Task: estimate the r2SCAN+rVV10 result for Ba2 Cu1 Ir1 N1 (#123).
Answer: plasma frequency 4.32 eV, rms Fermi velocity 6.83 ×10⁵ m/s, resistivity times mean free path 18.7 ×10⁻¹⁶ Ω m², lowest plasma frequency 3.36 eV, highest plasma frequency 5.78 eV and resistivity times mean free path along best axis 11.9 ×10⁻¹⁶ Ω m²

Task: estimate the r2SCAN result for Ir2 Rh1 Zn1 (#12).
Answer: plasma frequency 5.52 eV, rms Fermi velocity 4.20 ×10⁵ m/s, resistivity times mean free path 8.04 ×10⁻¹⁶ Ω m², lowest plasma frequency 3.50 eV, highest plasma frequency 6.95 eV and resistivity times mean free path along best axis 5.25 ×10⁻¹⁶ Ω m²

Task: estimate the r2SCAN result for AgAu7Ga2Sb2 (I4/mmm).
Answer: plasma frequency 5.97 eV, rms Fermi velocity 8.74 ×10⁵ m/s, resistivity times mean free path 13.5 ×10⁻¹⁶ Ω m², lowest plasma frequency 3.09 eV, highest plasma frequency 6.98 eV and resistivity times mean free path along best axis 10.0 ×10⁻¹⁶ Ω m²

Task: estimate the r2SCAN result for La6 Mg5 Sn1 (#65).
Answer: plasma frequency 2.18 eV, rms Fermi velocity 2.41 ×10⁵ m/s, resistivity times mean free path 26.7 ×10⁻¹⁶ Ω m², lowest plasma frequency 1.87 eV, highest plasma frequency 2.35 eV and resistivity times mean free path along best axis 23.2 ×10⁻¹⁶ Ω m²

Task: estimate the r2SCAN result for Zr2Ru5Si3 (Cmc21).
Answer: plasma frequency 1.76 eV, rms Fermi velocity 1.62 ×10⁵ m/s, resistivity times mean free path 29.4 ×10⁻¹⁶ Ω m², lowest plasma frequency 1.31 eV, highest plasma frequency 2.20 eV and resistivity times mean free path along best axis 20.8 ×10⁻¹⁶ Ω m²

Q: What does r2SCAN give for Au4 Ge2 Sn1 (#12)?
A: The plasma frequency is 4.62 eV, the rms Fermi velocity is 7.04 ×10⁵ m/s, the resistivity times mean free path is 17.6 ×10⁻¹⁶ Ω m², the lowest plasma frequency is 3.35 eV, the highest plasma frequency is 6.10 eV and the resistivity times mean free path along best axis is 11.0 ×10⁻¹⁶ Ω m².

Q: What does r2SCAN give for Ga2 Y3 Zn1 (#164)?
A: The plasma frequency is 3.09 eV, the rms Fermi velocity is 4.00 ×10⁵ m/s, the resistivity times mean free path is 23.4 ×10⁻¹⁶ Ω m², the lowest plasma frequency is 3.01 eV, the highest plasma frequency is 3.24 eV and the resistivity times mean free path along best axis is 21.5 ×10⁻¹⁶ Ω m².

Task: estimate the r2SCAN result for Hf6FeP2 (P-62m).
Answer: plasma frequency 2.82 eV, rms Fermi velocity 2.98 ×10⁵ m/s, resistivity times mean free path 19.4 ×10⁻¹⁶ Ω m², lowest plasma frequency 1.64 eV, highest plasma frequency 4.31 eV and resistivity times mean free path along best axis 8.75 ×10⁻¹⁶ Ω m²